Calculated properties

## amorphous oxide of In and Zn in the atomic ratio 1:1, In atom (bonded to 6 O; 2.65 Å from the defect) at interstitial H (charge -1; as a hydroxyl; nearest metals In at 2.5 Å, In at 2.7 Å, In at 2.8 Å, In at 2.8 Å and In at 3.1 Å)
LAK on r²SCAN geometries results
remark: such values missed their lab check, which had only other elements; a learned potential made the glass; it may ionize in a larger cell; metals trap two of the electrons, and in HSE06 such forms are almost never as stable as charge +1
quadrupole coupling C_Q of ¹¹⁵In: 141 MHz